First-principles data

When a substitutional Cu dopant in Si (charge 0, spin 1/2, about Cs symmetry, nucleus: Si with 1 Cu at 2.28 Å and 3 Si at 2.32 to 2.37 Å, 3.8 Å from the atom with the most spin) is calculated with r2SCAN on HSE06 geometries (remark: not the lowest state that a search found; not HSE06's ground state; may be spin-contaminated; sensitive to the k-mesh; rough, as it's sensitive to the k-mesh; the isotropic part lacks core polarization), the isotropic part of the ²⁹Si hyperfine tensor is -40.3 MHz and the anisotropic ²⁹Si hyperfine constant b (A∥ = a + 2b) is -9.20 MHz.
When substitutional Ge on the N site in β-N₄Si₃ (charge -2, spin 1/2, on the N site with 3 Si at a mean 1.74 Å, about Cs symmetry, nucleus: Si with 4 N at 1.67 to 1.74 Å, 3.05 Å from the atom with the most spin, mean of 2 alike) is calculated with DD-PBE0 on HSE06 geometries (remark: this charge is never the stable one; the isotropic part lacks core polarization), the isotropic part of the ²⁹Si hyperfine tensor is -111 MHz and the anisotropic ²⁹Si hyperfine constant b (A∥ = a + 2b) is -5.95 MHz.
When an interstitial Ni atom in 4H-CSi (4H polytype, charge +2, spin 1, about C3v symmetry, nucleus: Si with 4 C at 1.79 to 1.98 Å and 1 Ni at 2.15 Å, 2.15 Å from the atom with the most spin, mean of 3 alike) is calculated with DD-PBE0 on HSE06 geometries (remark: the isotropic part lacks core polarization), the isotropic part of the ²⁹Si hyperfine tensor is 1.96 MHz and the anisotropic ²⁹Si hyperfine constant b (A∥ = a + 2b) is 0.90 MHz.